formula  space group  case  theory  result
BaSr₃O₄  Pm3̄m  (110) surface plane, half a plane of Sr₂O₂ termination above BaSrO₂  r2SCAN  surface relaxation Δz of the outer Sr atoms (relative to the slab center, outward positive) -0.31 Å; surface relaxation Δz of the outer O atoms (relative to the slab center, outward positive) -0.29 Å
Fe₅B₂P  I4/mcm  (101) surface plane, half a plane of P termination above Fe  r2SCAN  surface relaxation Δz of the outer P atoms (relative to the slab center, outward positive) 0.03 Å
Zr₈O₃N  C2/m  (001) surface plane, half a plane of O termination above 2 Zr  r2SCAN  surface relaxation Δz of the outer O atoms (relative to the slab center, outward positive) -0.25 Å
Fe₂MnGe  P4/mmm  (111) surface plane, Fe₂MnGe termination above Fe₂MnGe  r2SCAN  surface relaxation Δz of the outer Mn atoms (relative to the slab center, outward positive) 0.10 Å; surface relaxation Δz of the outer Ge atoms (relative to the slab center, outward positive) 0.21 Å; surface relaxation Δz of the outer Fe atoms (relative to the slab center, outward positive) -0.04 Å
Y3RhSi2  Pnma  (101) surface, ending in Y over Y and YSi2  r2SCAN  surface relaxation Δz of the outer Y atoms (relative to the slab center, outward positive) -0.16 Å
LiSbS₂  R3̄  (134̄4) surface plane, 0.333333 Li (out of LiSbS₂) termination above Li₀.₆₆₆₆₆₇SbS₂ (out of LiSbS₂) and LiSbS₂  r2SCAN  surface relaxation Δz of the outer Li atoms (relative to the slab center, outward positive) -0.48 Å
Ni₂Te₃O₈  C2/c  (110) surface plane, O termination above Ni  r²SCAN+U  surface relaxation Δz of the outer O atoms (relative to the slab center, outward positive) 0.02 Å
Co5Ir  C2/m  (001) surface, ending in half a plane of Ir over Co  r2SCAN  surface relaxation Δz of the outer Ir atoms (relative to the slab center, outward positive) -0.20 Å